Compound & Case & Functional & Remark & Log10 of the rate constant of the reaction from the adsorbed state in s⁻¹ (250 °C) \\
\hline
a-HfO₂ (6.7 OH/nm²) & reaction Hf(NMe2)4 → HfC8H24N4(H)* (in which the surface's O-H bond parts, with what it took from the surface in brackets; Hf(NMe2)4 = tetrakis(dimethylamido)hafnium) at a full inhibitor layer of (dimethylamino)dimethyl(3,3,3-trifluoropropyl)silane (bound by SiMe2(C2H4CF3)(NMe2) + H* → SiC5H10F3* + C2H7N; 1.7 per nm²), in-plane cell area 1.19 nm², pressure of the gas 10 Pa & transition-state theory on HSE06-D3(BJ)//r²SCAN+rVV10 & not checked against measurements; one patch of a glass that a learned potential made; with estimated vibrations & 2.6 \\